Simulation summary

ordered Mg$_{0.4}$Zn$_{0.6}$S [Cm] | GGA-PBEsol | lattice constant a 6.690 Å | lattice constant b 3.862 Å | lattice constant c 16.02 Å
AlP [I$\bar{4}$m2], under -2% of biaxial strain in the (001) plane | GGA-PBEsol | lattice constant a 3.790 Å | lattice constant c 5.595 Å
Ga3AlN4 [P-43m], Pb substituting for Al, 1 in 4 | r2SCAN meta-GGA | lattice constant a 4.533 Å | mean distance from the doped site to its 4 nearest neighbours 2.252 Å | change in volume per atom 4.215 %
ZrOS [P2$_{1}$3], nitrogen-on-oxygen substitution, 12.5% N | GGA-PBEsol | lattice constant a 5.680 Å | mean distance from the doped site to its 3 nearest neighbours 2.079 Å | change in volume per atom 0.177 %
Ni$_{2}$CuSn [Cmcm] | GGA-PBE | lattice constant a 5.432 Å | lattice constant b 9.165 Å | lattice constant c 4.320 Å | density 9.253 g/cm³ | mean distance to the nearest neighbour 2.569 Å | shortest distance between two atoms 2.541 Å
Ag [Fm-3m], Zn substituting for Ag, 1 in 27 | GGA-PBE | lattice constant a 4.139 Å | mean distance from the doped site to its 12 nearest neighbours 2.903 Å | change in volume per atom -0.753 %
HfZrS4 [C2/m] | PBE+D3(BJ) | lattice constant a 13.06 Å | lattice constant b 3.619 Å | lattice constant c 6.266 Å | density 5.086 g/cm³ | mean distance to the nearest neighbour 2.543 Å | β of the conventional cell 118.7 °
KYF$_{4}$ [R$\bar{3}$m] | GGA-PBE | lattice constant a 4.027 Å | lattice constant c 21.13 Å
In$_{3}$GaSe$_{2}$S$_{2}$ [R3m], chlorine-on-selenium substitution (next to 3 In), 1 in 8 | PBE+D3(BJ) | lattice constant a 3.879 Å | lattice constant c 48.77 Å | mean distance from the doped site to its 3 nearest neighbours 2.734 Å | change in volume per atom 0.045 %
Ga$_{2}$Al$_{4}$PAs$_{5}$ [Cm] | GGA-PBEsol | lattice constant a 14.79 Å | lattice constant b 3.979 Å | lattice constant c 9.497 Å
CdZnSSe [P3m1] | GGA-PBE | lattice constant a 4.100 Å | lattice constant c 13.56 Å
Ta$_{2}$WRu [P4/mmm] | GGA-PBEsol | lattice constant a 3.173 Å | lattice constant c 6.357 Å